Simulation summary

| compound | system | method | remark | result |
|---|---|---|---|---|
| Ir(111) surface with a 1/4 ML (2×2) oxygen overlayer in fcc hollow sites | Si atom (bonded to N and 3 C; one of 2 alike) of intact adsorbed SiMe3(NHSiMe3), θ = 0.98 nm⁻² | r2SCAN ΔSCF on r2SCAN+rVV10 geometries | its lab check passed, but had no case like this | core-level Si 2p3/2 binding energy (from the Fermi level, calibrated to one measured line) 99.79 eV |
| Cl-terminated Si(100)-(2×1) (one Cl per dimer atom) | surface Si atom (bonded to Cl and 2 Si, and to O of the adsorbate; 1.9 Å below the adsorbate-free surface's top heavy atom) beside reacted CF3COOH (inserted into a surface Si-Si bond), θ = 0.85 nm⁻² | PBEsol ΔSCF on r2SCAN+rVV10 geometries | other products may be lower | core-level Si 2p3/2 binding energy (from the vacuum level of the adsorbate-free surface, calibrated to one measured line) 106.48 eV; core-level Si 2p3/2 binding-energy shift (relative to the substrate's own line) 1.47 eV |
| dried amorphous SiO2, with strained, exposed Si and 1.4 free OH per nm² | Si atom (in C6H16NSi; bonded to 2 H and N, and to O of the surface) of reacted SiH3(NiPr2) (split into C6H16NSi (on O) and H (on Si)), coverage 0.69 per nm² | PBEsol ΔSCF on r2SCAN+rVV10 geometries | its lab check passed, but had no case like this; one small patch, and a learned potential made the glass; the surface is metastable, as it has a lower form; other products may be lower | core-level Si 2p3/2 binding energy (from the vacuum level of the adsorbate-free surface, calibrated to one measured line) 106.73 eV; core-level Si 2p3/2 binding-energy shift (relative to the substrate's own line) -1.84 eV |
| clean C54-TiSi$_2$(001) | Si atom (bonded to N and 3 C) of intact adsorbed SiMe3(NMe2), θ = 0.64 nm⁻² | PBEsol ΔSCF on r2SCAN+rVV10 geometries | its lab check passed, but had no case like this; the thin slab distorts; the surface is metastable, as it has a lower form; a bond of the surface opens; the hole is probably overscreened in this small cell | core-level Si 2p3/2 binding energy (from the Fermi level, calibrated to one measured line) 101.61 eV; core-level Si 2p3/2 binding-energy shift (relative to the substrate's own line) 2.45 eV |